{"formula": "BaLu2O4", "sg": "Pnma", "xc": "r²SCANh", "remark": "without LO-TO splitting", "top zone-centre optical mode [cm⁻¹]": 589}
{"formula": "YMn4Ga4Al4", "sg": "I4/mmm, #139", "xc": "DFT-r2SCAN", "intermediate-to-maximum principal plasma frequency ratio": 0.97, "solar absorptivity of a planar surface [%]": 43, "visible light transmittance of a film 10 nm thick [%]": 28.2, "localized surface plasmon resonance quality factor −ε_1/ε_2 at 555 nm": 0.00, "reflectance R at λ = 555 nm [%]": 47, "difference in reflectivity between polarization directions at a wavelength of 555 nm [points]": 2}
{"formula": "SrDy2O4", "sg": "Fd-3m, #227", "xc": "DFT-r2SCAN", "lattice thermal conductivity along the a axis at 600 K from the Boltzmann transport equation with r2SCAN [W/m·K]": 6.08, "r2SCAN lattice thermal conductivity κ_L in the b direction at 600 K from the phonon Boltzmann equation [W/m·K]": 6.08, "c-axis lattice thermal conductivity at 600 K from the Boltzmann transport equation with r2SCAN [W/m·K]": 6.08, "κ-weighted median phonon MFP (r2SCAN, BTE, 600 K) [nm]": 63.0, "r2SCAN-BTE orientationally averaged lattice thermal conductivity at 600 K in the isotopically pure limit [W/m·K]": 6.11, "four-phonon contribution to the total scattering rate of heat-carrying phonons at 600 K (BTE, r2SCAN) [%]": 7.0}
{"formula": "Sr2FeAl3O8", "sg": "P2_1, #4", "xc": "DFT-r2SCAN", "e_33,max [C/m²]": 1.03, "d_33,max [pC/N]": 10.8, "largest shear piezoelectric strain constant [pC/N]": 11.82, "hydrostatic charge constant (d_h) [pC/N]": 7.2, "minimum principal converse piezoelectric coefficient d with the field along the polar axis [pC/N]": -4.6, "max. clamped-film piezoelectric constant e31,f [C/m²]": 0.48}